DFT results

Hf2Ni2InSb in I-42d; DFT (r2SCAN); formation energy -0.64 eV/atom
Mg2RhAgSb2 in I-42d; RPBE; Ead of H using RPBE -0.17 eV
La4Sb3H3 in I-43d; DFT (r2SCAN); formation energy -1.02 eV/atom
Ag5CuV2O8 in P1; DFT (r2SCAN); volumetric mass density 6.19 g/cm³; formation energy ΔEcp relative to the most competing phases 21 meV/atom; crystal binding energy relative to isolated atoms 4.43 eV/atom
Ta3Au in P4/nmm, no spin; DFT (r2SCAN); calculated energy gap 0.00 eV; vs expt.: Ta3Au (A15, Pm-3n): band gap = 0 eV (a metal, no gap)
CaHf7S12 in Cmcm; DFT (r2SCAN); compression modulus 67 GPa
CsY14Ge12Te2 in Immm; r²SCAN, for its lowest face; surface energy 0.15 J m-2; electron work function 2.10 eV
KV6Si8O24 in C2/m; DFT (r2SCAN) (remark: the magnetic order is undecided); magnetic energy difference ΔE = E_other − EFM (lowest-energy other order) -75 meV per magnetic atom
Si39C41 in P-4; DFT (r2SCAN); formation energy -0.25 eV/atom
Zr11Ge5O32 in P-4; DFT (r2SCAN); compression modulus 217 GPa
Ga2TaSbO8 in P2/c; hybrid DFT (HSE06); calculated energy gap 4.70 eV
CsAgGeF6 in F-43m; hybrid DFT (HSE06); calculated energy gap 5.01 eV
BaLa2NiO5 in P-421m, (100) surface; r²SCAN+U+rVV10; E_surf 1.00 J m-2
Ta2CBi2 in R-3m, (0001) surface; r²SCAN+rVV10; E_surf 0.20 J m-2
Zr3InN in Cmcm; DFT (r2SCAN); formation energy -1.06 eV/atom
ZnAl6GeP8 in Cm; DFT (r2SCAN); compression modulus 88 GPa
Mg3Pd20Si6 in F-43m; DFT (r2SCAN); mean atomic volume 15.3 Å3/atom
WGa in P4/nmm; DFT (r2SCAN); mean atomic volume 15.5 Å3/atom
LaBN2(1-10) surface in P-1; DFT (r2SCAN); E_surf 1.07 J m-2
Ni4GaP(001) surface in Pmc21, no spin; DFT (r2SCAN); E_surf 1.70 J m-2
NaCa2Mg8Rh4(301) surface in I4/mmm; DFT (r2SCAN) (remark: perhaps lowered by a distortion); E_surf 0.92 J m-2
Li4Lu5Zr10N20 in C2/m; DFT-PBEsol; net magnetic moment μ 0.00 μ_B/atom
Lu3Si2 in P4/mbm; DFT (r2SCAN); shear modulus 57 GPa; Young's modulus E 140 GPa
GeS in P63mc; optB86b-vdW; net magnetic moment μ 0.00 μ_B/atom